SiO2 on Si(001), Si dangling bond (backed by three Si, a model of the Pb1 centre) near the interface, 0.7 Å into the Si from interface 2
functional: HSE
remark: one site in one model; one charge is only metastable; this method failed its lab check
+1/0 CTL with respect to the VBM of Si: -0.14 eV
energy from the +1/0 defect level up to the conduction band minimum of silicon: 1.27 eV
defect level (+1/0) above EV of a-SiO2: 3.72 eV
CTL (+1/0) depth below the a-SiO2 CBM: 3.75 eV

O vacancy near the interface of HfO2/SiO2 on the Si(001) substrate, 2.6 Å into the amorphous SiO2 from interface 4, the lower (001) face of Si against SiO2, at a site bonded to 2 Si
functional: TASK
remark: one site in one model; one charge is only metastable; includes a wider rearrangement of the stack; not converged with the cell's size; the same calculation in HSE06 missed its lab check
+2/0 CTL with respect to the VBM of Si: -0.70 eV
+1/0 CTL with respect to the VBM of Si: -0.58 eV